Computed values

Compound & Symmetry & Functional & Remark & Result \\
\hline
orthorhombic ordered In0.5Ga0.5Te0.75S0.25 & Fmm2 & MACE-MPA-0 (machine-learned potential) & - & frequency of the highest optical mode at Γ in the computed cell 308.8 cm⁻¹ \\
monoclinic AgAuN2O6 & P2 & DFT (PBEsol) & - & frequency of the highest optical mode at Γ in the computed cell 1414 cm⁻¹ \\
orthorhombic Y6Bi2SbO6 & Fmmm & MACE-MPA-0 (machine-learned potential) & - & frequency of the highest optical mode at Γ in the computed cell 558.0 cm⁻¹; excess enthalpy over a mechanical mixture of I4/mmm Y2BiO2 and I4/mmm Y2SbO2 2.757 meV/atom \\
Ag2InGa2Sn3 & C222 & SevenNet-l3i5 (machine-learned potential) & doubtful: it relaxed to a cell whose proportions differ from the given one's by over 8% & frequency of the highest optical mode at Γ in the computed cell 119.2 cm⁻¹; excess enthalpy over a mechanical mixture of C222 Ag2In3Sn3 and C222 Ag2Ga3Sn3 -6.680 meV/atom \\
triclinic Ag3Hg2In3Te6Se2 & P1 & PET-MAD-S 1.6 (machine-learned potential) & - & frequency of the highest optical mode at Γ in the computed cell 188.9 cm⁻¹; excess enthalpy over a mechanical mixture of P-4 Ag3Hg2In3Te8 and P-4 Ag3Hg2In3Se8 6.973 meV/atom \\
monoclinic ordered PbGe4Se0.5S1.5Te3 & Cm & PET-OMAD-S (machine-learned potential) & - & frequency of the highest optical mode at Γ in the computed cell 249.7 cm⁻¹; excess enthalpy over a mechanical mixture of Cm PbGe4S2Te3 and Cm PbGe4Se2Te3 -0.460 meV/atom \\
orthorhombic Ti2CoNi & Amm2 & SevenNet-0 (machine-learned potential) & - & frequency of the highest optical mode at Γ in the computed cell 259.5 cm⁻¹ \\
orthorhombic Sr2Cu3S4O & Imm2 & MACE-MPA-0 (machine-learned potential) & - & frequency of the highest optical mode at Γ in the computed cell 328.7 cm⁻¹ \\
tetragonal K2SBr5Cl & I4mm & PET-MAD-S 1.6+D3(BJ) (machine-learned potential) & - & frequency of the highest optical mode at Γ in the computed cell 329.5 cm⁻¹ \\
Ba3SrTa2O9 & P-3m1 & DFT (PBEsol) & - & frequency of the highest optical mode at Γ in the computed cell 832.4 cm⁻¹ \\
orthorhombic Sr2TaNbO7 & Amm2 & SevenNet-l3i5 (machine-learned potential) & - & frequency of the highest optical mode at Γ in the computed cell 825.2 cm⁻¹ \\
orthorhombic ordered MgS0.5Se0.5 & Pmn2_1 & DFT (PBEsol) & - & frequency of the highest optical mode at Γ in the computed cell 341.4 cm⁻¹ \\
hexagonal Ru6GaGe & P-6m2 & HSE06 hybrid DFT & - & frequency of the highest optical mode at Γ in the computed cell 266.5 cm⁻¹ \\
orthorhombic Zn8N4HF3 & C222 & PET-MAD-S 1.6 (machine-learned potential) & - & frequency of the highest optical mode at Γ in the computed cell 846.4 cm⁻¹ \\
CaLaIr4AsP3 & Imm2 & PET-OMat-S (machine-learned potential) & - & frequency of the highest optical mode at Γ in the computed cell 371.8 cm⁻¹ \\
orthorhombic MgGaAlO4 & Imma & DFT (PBEsol) & - & frequency of the highest optical mode at Γ in the computed cell 709.7 cm⁻¹ \\